Computed values

Within the RPA on a second structure type (on r2SCAN's orbitals), Au1 Tl1 Zr1 [P4/nmm] is found to have a RPA total energy of the ZrBeSi-type polymorph relative to this structure of -37 meV per atom.